DFT results

With DFT (r2SCAN), we obtain for monoclinic Cr2HfS4 (space group C2/m) a centroid of the Cr-projected phonon DOS of 195 cm^-1, a centroid of the Hf-projected phonon DOS of 110 cm^-1 and a centroid of the S-projected phonon DOS of 246 cm^-1.